DFT results

When alpha-PbO2-type tin dioxide [Pbcn] (-4.5% biaxial strain in the (100) plane) is calculated with SOGGA, the onset of strong absorption (10 per μm) is 3.634 eV, the reflectance at 589 nm is 15.63 %, the refractive index at 589 nm is 2.303, the extinction coefficient at 589 nm is 0.100, the refractive index at 193 nm is 2.228 and the extinction coefficient at 193 nm is 0.786. Measurements on unstrained SnO2 (P42/mnm) find a refractive index of 1.997 (at 589 nm). When tetragonal Pb₄MgSeTe₄ [I4/mmm] (on the lattice of Pb4CdSeTe4) is calculated with HSE06, the onset of strong absorption (10 per μm) is 1.677 eV, the reflectance at 589 nm is 56.77 %, the refractive index at 589 nm is 6.009, the extinction coefficient at 589 nm is 2.544, the refractive index at 193 nm is 1.331 and the extinction coefficient at 193 nm is 1.404. When rhombohedral MgGa₂SnO₆ [R3] is calculated with r2SCAN0, the onset of strong absorption (10 per μm) is 6.223 eV, the reflectance at 589 nm is 8.296 %, the refractive index at 589 nm is 1.809, the extinction coefficient at 589 nm is 0.000, the refractive index at 193 nm is 2.113 and the extinction coefficient at 193 nm is 0.193. We ran r2SCAN+D3(BJ) on trigonal bismuth oxyfluoride [P3m1] and found that its onset of strong absorption (10 per μm) is 2.883 eV, its reflectance at 589 nm is 17.05 %, its refractive index at 589 nm is 2.407, its extinction coefficient at 589 nm is 0.000, its refractive index at 193 nm is 1.386 and its extinction coefficient at 193 nm is 1.389. Measurements on BiOF (zavaritskite, P4/nmm) find a refractive index of 2.213 (at 589 nm). We ran r2SCAN on LaBi2O4Cl [P4/mmm] (+1% biaxial strain in the (001) plane) and found that its onset of strong absorption (10 per μm) is 3.722 eV, its reflectance at 589 nm is 18.02 %, its refractive index at 589 nm is 2.474, its extinction coefficient at 589 nm is 0.050, its refractive index at 193 nm is 2.443 and its extinction coefficient at 193 nm is 1.839. When CaZnCdTeO6 [R3] is calculated with B3PW91, the onset of strong absorption (10 per μm) is 5.087 eV, the reflectance at 589 nm is 9.441 %, the refractive index at 589 nm is 1.887, the extinction coefficient at 589 nm is 0.000, the refractive index at 193 nm is 2.111 and the extinction coefficient at 193 nm is 0.441. When monoclinic barium pyrophosphate [C2/m] is calculated with LC-ωPBE, the onset of strong absorption (10 per μm) is 13.14 eV, the reflectance at 589 nm is 3.499 %, the refractive index at 589 nm is 1.460, the extinction coefficient at 589 nm is 0.000, the refractive index at 193 nm is 1.502 and the extinction coefficient at 193 nm is 0.000. We ran rev-vdW-DF2 on trigonal HfSn₂PtS₈ [P3m1] (+3.6% biaxial strain in the (0001) plane) and found that its onset of strong absorption (10 per μm) is 1.540 eV, its reflectance at 589 nm is 37.58 %, its refractive index at 589 nm is 3.824, its extinction coefficient at 589 nm is 1.111, its refractive index at 193 nm is 2.311 and its extinction coefficient at 193 nm is 2.106. When orthorhombic Sb2Se3 [Pnma] is calculated with mBEEF, the onset of strong absorption (10 per μm) is 1.471 eV, the reflectance at 589 nm is 49.60 %, the refractive index at 589 nm is 5.116, the extinction coefficient at 589 nm is 1.788, the refractive index at 193 nm is 1.028 and the extinction coefficient at 193 nm is 1.669. In the lab, Sb2Se3 (Pnma) shows a refractive index of 4.05 (at 1550 nm, crystalline state, ellipsometry). We ran r2SCAN on BiAlCl6 [R-3] and found that its onset of strong absorption (10 per μm) is 3.901 eV, its reflectance at 589 nm is 14.37 %, its refractive index at 589 nm is 2.221, its extinction coefficient at 589 nm is 0.000 and its refractive index at 193 nm is 1.278. When orthorhombic ScTiNO₂ [Imma] is calculated with TASK, the onset of strong absorption (10 per μm) is 2.375 eV, the reflectance at 589 nm is 26.92 %, the refractive index at 589 nm is 3.121, the extinction coefficient at 589 nm is 0.315, the refractive index at 193 nm is 2.119 and the extinction coefficient at 193 nm is 1.397. When cubic silver tetracyanoborate [P4̄3m] (-1.6% biaxial strain in the (001) plane) is calculated with r2SCAN, the onset of strong absorption (10 per μm) is 4.562 eV, the reflectance at 589 nm is 6.629 %, the refractive index at 589 nm is 1.694, the extinction coefficient at 589 nm is 0.000, the refractive index at 193 nm is 1.592 and the extinction coefficient at 193 nm is 0.006.